PBEsol ΔSCF on r2SCAN+rVV10 geometries run on bare Ru(0001), surface Ru atom (bonded to 9 Ru, and to N of the adsorbate; level with the adsorbate-free surface's top heavy atom; one of 2 alike) beside the adsorbed product of the step Ta(NMe2)5 → Ta(NMe2)4* + NMe2*, coverage 0.99 per nm² (remark: its lab check passed, but had no case like this; the product may have lower forms) finished: binding energy of the Ru 3d5/2 photoemission line (zero at the Fermi level, calibrated using one measured line) = 279.84 eV, Ru 3d5/2 binding energy shift relative to the substrate peak = -0.15 eV